{"formula": "monoclinic sodium yttrium scandium selenide Na2YScSe4", "sg": "P2/m", "case": "neutral Sc-site vacancy (VSc), supercell of 32 atoms", "xc": "r²SCAN", "remark": "doubtful: the moment doesn't fit the electron count, so bands are partly filled on this k-mesh", "total spin magnetic moment of the cell [μB]": 2, "largest local magnetic moment (spin contribution) [μB]": 0.241}
{"formula": "cubic sodium lutetium ruthenium hydride NaLuRuH6", "sg": "F-43m", "case": "neutral Na-site vacancy (VNa), supercell of 36 atoms", "xc": "BLYP", "total spin magnetic moment of the cell [μB]": 0.999, "largest local magnetic moment (spin contribution) [μB]": 0.229}
{"formula": "ZrTa2MoS8", "sg": "Pmm2", "case": "neutral S vacancy (next to 2 Mo and 1 Ta), 24-atom cell", "xc": "HISS", "total spin magnetic moment of the cell [μB]": 2.271, "largest local magnetic moment (spin contribution) [μB]": 0.404}
{"formula": "monoclinic BrClP2Sr4", "sg": "P2/m", "case": "neutral Li interstitial (Li_i), supercell of 32 atoms", "xc": "TASK", "remark": "doubtful: the moment doesn't fit the electron count, so bands are partly filled on this k-mesh", "total spin magnetic moment of the cell [μB]": 0.667, "largest local magnetic moment (spin contribution) [μB]": 0.019}